Calculated properties

We ran GGA-PBEsol on rhombohedral ordered ScAl0.25Ga0.75O3 [R3, no. 146] and found that its volume is 10.5 Å³ per atom. We ran PET-OMAD-S (machine-learned potential) on hexagonal aluminum diboride (AlB2) [P6/mmm, no. 191] and found that its volume is 8.5 Å³ per atom. When the (001) surface of γ-SnF2 [P41212] (10.3 Å film) is calculated with HSE06@PBE, the electron affinity is 2.33 eV. When rhombohedral ordered Sn0.125Si0.875 [R3, no. 146] is calculated with SevenNet-0 (machine-learned potential), the volume is 20.2 Å³ per atom. We ran GGA-PBEsol on the (001) surface of WMo2Si6 [C222] (6.6 Å film) and found that its surface energy is 2.27 J/m². We ran SCAN on the I_Se defect in a sheet of GeSSe (sublattice concentration 1/12) (remark: doubtful: it includes the strain energy of another functional's geometry) and found that its substitution energy is -0.45 eV. We ran PBE+D3(BJ) on the Cl_S defect (site 1 of 3) in trigonal Sn2PtS6 [P-3m1, no. 164] (sublattice concentration 1/24) and found that its substitution energy is 0.77 eV. When trigonal PbHgSSe [P3m1, no. 156] is calculated with HSE, the computed band gap is 1.13 eV. We ran GGA-PBE on the (10-10) face of hexagonal AgTiGe [P-62m, no. 189] (5.8 Å slab) and found that its work function is 3.85 eV. We ran HSE03 on monoclinic Sc9AlIn2N12 [C2/m, no. 12] and found that its computed band gap is 1.49 eV. We ran LDA on As substituting for Se (site 3 of 3) in a sheet of Sn3SSe3Te2 (11.1% As) and found that its computed gap between filled and empty levels is 0.000 eV. We ran LDA on rhombohedral BiInSe3 [R3m, no. 160] (remark: doubtful: it includes the strain energy of another functional's geometry) and found that its formation energy is -0.42 eV per atom. When the I_Se defect (next to 3 Bi) in a sheet of Bi3SbSe3Te3 (sublattice concentration 1/6) is calculated with r2SCAN+D4 (remark: doubtful: it includes the strain energy of another functional's geometry), the substitution energy is 0.35 eV. When the C_N defect in B1 hafnium nitride (sublattice concentration 1/16) is calculated with GGA-PBE (remark: doubtful), the substitution energy is 0.84 eV. When the neutral Sb_Al defect in cubic ordered AlSb0.75As0.25 [P-43m, no. 215] (32-atom cell, chemical potentials of the pure elements) is calculated with TPSS (remark: doubtful: it includes the strain energy of another functional's geometry), the formation energy is 1.68 eV. When the neutral Vac_Ag defect in cubic silver(I) oxide (calculated in a cell of 24 atoms) is calculated with GGA-PBE, the computed gap between filled and empty levels is 0.000 eV.